{"formula": "bixbyite indium sesquioxide", "sg": "Ia3̄, #206", "xc": "DFT-PBEsol", "lowest optical phonon at the zone centre (negative if imaginary) [cm⁻¹]": 94.67, "birefringence (extraordinary less ordinary index)": 0.000}
{"formula": "Sc4BN5", "sg": "C2/m", "xc": "DFT-PBEsol", "lowest optical phonon at the zone centre (negative if imaginary) [cm⁻¹]": -602.5}
{"formula": "rhombohedral gallium(III) phosphide (GaP)", "sg": "R3̄m, #166", "xc": "DFT-PBE", "lowest optical phonon at the zone centre (negative if imaginary) [cm⁻¹]": 72.20}
{"formula": "cubic In₃AlP₄", "sg": "P4̄3m, #215", "case": "under biaxial strain of -2.4% in the (001) plane", "xc": "DFT-r2SCAN", "lowest optical phonon at the zone centre (negative if imaginary) [cm⁻¹]": 67.33, "mean electronic relative permittivity": 8.840}
{"formula": "R8 silicon", "sg": "R3̄, #148", "xc": "spline MEAM (force field)", "remark": "doubtful: this method may have relaxed the cell to another structure than the given one", "lowest optical phonon at the zone centre (negative if imaginary) [cm⁻¹]": 281.9}
{"formula": "thallous iodide (TlI)", "case": "2D sheet, in-plane ε_xx = ε_yy = +2%", "xc": "DFT-PBE", "lowest optical phonon at the zone centre (negative if imaginary) [cm⁻¹]": 19.24}
{"formula": "MoW₂Se₆", "case": "2D sheet", "xc": "Stillinger-Weber (force field)", "lowest optical phonon at the zone centre (negative if imaginary) [cm⁻¹]": 139.2}
{"formula": "rhombohedral SrMgSe₂", "sg": "R3̄m, #166", "case": "under biaxial strain of +1.5% in the (0001) plane", "xc": "PBEsol+D3", "lowest optical phonon at the zone centre (negative if imaginary) [cm⁻¹]": 119.1}
{"formula": "tetragonal SnGeSeTe", "sg": "P4mm, #99", "xc": "PET-OMat-S (machine-learned potential)", "lowest optical phonon at the zone centre (negative if imaginary) [cm⁻¹]": 39.24}
{"formula": "tetragonal Sr₂ZrSnO₆", "sg": "P4/mbm, #127", "xc": "DFT-PBE", "lowest optical phonon at the zone centre (negative if imaginary) [cm⁻¹]": -76.90, "mean electronic relative permittivity": 4.453, "long-wavelength refractive index (mean over directions)": 2.110, "birefringence (extraordinary less ordinary index)": 0.033}
{"formula": "tetragonal Hg₄ZnSeTe₄", "sg": "I4̄, #82", "xc": "SevenNet-l3i5 (machine-learned potential)", "lowest optical phonon at the zone centre (negative if imaginary) [cm⁻¹]": 21.99}
{"formula": "tetragonal RbN₂", "sg": "I4/mmm, #139", "case": "constrained to the CsN₂ lattice", "xc": "DFT-PBE", "lowest optical phonon at the zone centre (negative if imaginary) [cm⁻¹]": 93.26}
{"formula": "monoclinic Mg₂ZnCl₆", "sg": "C2/m, #12", "case": "under biaxial strain of +2% in the (001) plane", "xc": "PBE+D3(BJ)", "lowest optical phonon at the zone centre (negative if imaginary) [cm⁻¹]": 79.92, "mean electronic relative permittivity": 3.071, "long-wavelength refractive index (mean over directions)": 1.752}
{"formula": "hexagonal Ru₂B₃", "sg": "P6₃/mmc, #194", "case": "under biaxial strain of +1% in the (0001) plane", "xc": "PET-MAD-S 1.6 (machine-learned potential)", "lowest optical phonon at the zone centre (negative if imaginary) [cm⁻¹]": 105.8}
{"formula": "cubic Cd₃Sb₂", "sg": "Pn3̄m, #224", "xc": "DFT-PBEsol", "lowest optical phonon at the zone centre (negative if imaginary) [cm⁻¹]": -38.75}
{"formula": "tetragonal Cs₃Na₂Cl₅", "sg": "P4/mmm, #123", "xc": "PET-MAD-S 1.6 (machine-learned potential)", "lowest optical phonon at the zone centre (negative if imaginary) [cm⁻¹]": -75.61}